First-principles data

crystal	space group	method	remark	hole effective mass (harmonic mean over directions) [m_0]
K2GaScO4	P2/m	r²SCAN	doubtful	1.101